First-principles data

Crystal, Space group, System, Method, Remark, CBM depth below vacuum [eV], observed
WMoS2Te2, -, freestanding sheet, DFT (PBEsol), doubtful, 4.76, -
Ag2AlGaAs2I2, C2, "(100)-oriented surface, film 6.1 angstroms in thickness", DFT (r2SCAN), -, 3.52, -
WMoSe4, Pmma, "sheet, 2 layers", r²SCAN+rVV10, -, 3.95, -
YSc2InN4, I-4m2, "(100) surface, 4.6 Å film", DFT (PBEsol), -, 2.64, -
t-hafnium(IV) oxide, -, "(100)-oriented surface, film 5.3 angstroms in thickness", HSE06@PBE, -, 1.59, HfO2 (phase not stated): electron affinity 2.5 eV
ordered In0.5Al0.5As, P3m1, "(11-20)-oriented surface, film 6.2 angstroms in thickness", MS2, -, 4.35, -
ordered Mg0.5Zn0.5O, P3m1, "(11-20)-oriented surface, film 6.5 angstroms in thickness", DFT (PBE), -, 3.13, -
ordered Ge0.5Sn0.5O2, P21/c, "(001)-oriented surface, film 5.1 angstroms in thickness", HSE06@PBE, -, 6.12, -
Mg2ZnS3, P-3m1, "(11-20)-oriented surface, film 5.4 angstroms in thickness", HSE06@PBE, "doubtful: the step to a band edge, which was taken from another method's bands, may not hold here", 4.02, -
Ca2SbBr, P-6m2, "(11-20)-oriented surface, film 5.3 angstroms in thickness", DFT (PBEsol), -, 2.77, -
Mo4SeS3Te4, -, freestanding sheet, hybrid DFT (HSE06), doubtful, 4.44, -
CdPbSSe, R3m, "(11-20) surface, 4.1 Å film", HSE06@PBE, -, 3.03, -
CdHgSTe, R3m, "(11-20)-oriented surface, film 4.5 angstroms in thickness", HSE06+D3(BJ)-ATM, -, 3.71, -
BaSnS2, P21/c, "(010)-oriented surface, film 18.7 angstroms in thickness", DFT (r2SCAN), -, 1.84, -
LiGaS2, Pmn21, "(100) surface, 17.1 Å film", DFT (r2SCAN), -, 3.71, -
ordered SnS1.5Se0.5, C2/m, "freestanding sheet, 1 monolayer", PBE+D3(BJ), -, 5.26, -
ordered Hf0.5Zr0.5S2, P2/m, "freestanding sheet, 1 monolayer", PBE0+D3(BJ), -, 4.76, -
Y2HfGeO7, Cm, "(010) surface, 13.9 Å film", DFT (PBE), -, 1.93, -
Ga3P2As, I-4m2, "(100)-oriented surface, film 3.9 angstroms in thickness", MS2, -, 3.50, -
Na2ReI6, R-3, "sheet, 2 layers", PBE0@PBE, -, 4.14, -
phenacite-type trigermanium tetranitride, -, "(0001)-oriented surface, film 6.2 angstroms in thickness", DFT (PBE), -, 4.95, -
Bi2InSbTe6, -, freestanding sheet, DFT (PBEsol), doubtful, 4.76, -
zinc-blende Si0.5Ge0.5, F-43m, "(110)-oriented surface, hydrogen-terminated film, 5.9 Å thick", DFT (PBE), -, 3.18, -
alpha-HGaO2, Pnma, "(010) surface, 6.0 Å film", DFT (LDA), -, 4.89, -
Cd2AsCl, P3m1, "(11-20) surface, 8.9 Å film", DFT (PBE), -, 4.41, -
GeSb2SeTe3, R3m, "sheet, 2 layers", r²SCAN+rVV10, "doubtful: the k-points may have missed a band edge, or a crossing of bands", 4.25, -
matlockite-type PbFI, -, "freestanding sheet, N = 2 layers", DFT (LDA), -, 4.70, -
GaAl2PAs2, Imm2, "(010)-oriented surface, film 6.0 angstroms in thickness", PBE+SOC, -, 4.87, -
CdI2-type nickel(IV) oxide, -, "freestanding sheet, N = 2 layers", LDA+U, -, 7.36, -
orthorhombic tridymite (silicon(IV) oxide), C2221, "(110)-oriented surface, film 13.1 angstroms in thickness", HSE06@PBE, -, 4.31, SiO2 (phase not stated): electron affinity 0.9 eV
cristobalite-type boron arsenate, -, "(100)-oriented surface, film 4.6 angstroms in thickness", DFT (r2SCAN), -, 3.37, -
SrSnS2, P21/c, "(010)-oriented surface, film 11.7 angstroms in thickness", HSE06@PBE, -, 2.00, -